Calculations on Si–Si bond rupture in aqueous medium with HF as the etching species (silicon represented by the cluster Si(OH)$_3$–SiH$_3$) (associative attack at 1 molar etchant, with 4 more water molecules included explicitly) with ωB97M-V/SMD//B3LYP-D4 (remark: this method missed its lab check) yield a Gibbs energy barrier at 25 °C (largest rise from the reactants or any minimum reached first) of 66.0 kJ/mol, a log10 of the Eyring rate per bond in s⁻¹ (25 °C, 1 mol/L of etchant) of 1.2 and a log10 of the second-order Eyring rate constant per bond in L mol⁻¹ s⁻¹ (25 °C, dilute limit) of 1.2.